Calculations on SnGe5As4 (C2/m) with DFT-r2SCAN yield a rigidity modulus of 14 GPa and a Young's modulus (Y) of 36 GPa.

Calculations on Co4Ga4Ge (R-3m) with DFT-r2SCAN yield a rigidity modulus of 89 GPa and a Young's modulus (Y) of 230 GPa.

Calculations on VMn$_{2}$Ru$_{4}$Sn (P4/mmm, tetragonal) with DFT-r2SCAN yield a rigidity modulus of 109 GPa and a Young's modulus (Y) of 281 GPa.

With DFT-r2SCAN, we obtain for ZrTi$_{2}$ (P6/mmm, hexagonal) a rigidity modulus of 58 GPa and a Young's modulus (Y) of 145 GPa.

With DFT-r2SCAN, we obtain for EuPd$_{2}$Si$_{2}$ (I4/mmm, tetragonal) a rigidity modulus of 52 GPa and a Young's modulus (Y) of 135 GPa.

Calculations on Cs2KCeF6 (Fm-3m) with DFT-r2SCAN yield a rigidity modulus of 15 GPa and a Young's modulus (Y) of 38 GPa.

With DFT-r2SCAN, we obtain for V3GeN (Cmcm) a rigidity modulus of 84 GPa and a Young's modulus (Y) of 223 GPa.

With DFT-r2SCAN, we obtain for Ti$_{2}$GeC MAX phase a rigidity modulus of 114 GPa and a Young's modulus (Y) of 279 GPa.